crystal; case; functional; remark; reaction energy of the ligand's uptake [eV]
amorphous-phase Al2O3, θ(F) = 7.2 nm⁻²; reaction AlCl* + F* + SiCl4(g) → AlCl2* + SiFCl3(g) at a top Al atom (originally bonded to 2 O and 2 F), 1.11 nm² cell; ωB97M-V//r2SCAN+rVV10; "not checked against measurements; a state may be metastable; one patch of a glass that a learned potential made; the surface is metastable, as it has a lower form"; -0.16
α-AlF3(01-12), 5c site; reaction Al(CO)* + CO(g) → Al(CO)2* at a top Al atom (originally bonded to 5 F), 1.92 nm² cell; rev-vdW-DF2//r2SCAN+rVV10; "not checked against measurements; a state may be metastable"; 1.74
fluorinated (-111) facet of m-HfO2 carrying 18.3 F per square nanometre; reaction Hf* + F* + HBr(g) → HfBr* + HF(g) at a top Hf atom (originally bonded to already come out onto the surface, 6.3 Å from its site, and has 6 F), in a rebuilt form of the surface, 1.31 nm² cell; HSE06-D3(BJ)//r2SCAN+rVV10; "not checked against measurements; the surface has many rebuilt forms, and lower ones may exist; the surface is metastable, as it has a lower form"; -0.11